First-principles data

When LiScS2 (C2/m) (keeping the LiVS2 lattice) is calculated with DFT (PBEsol), the computed electronic band gap is 0.26 eV.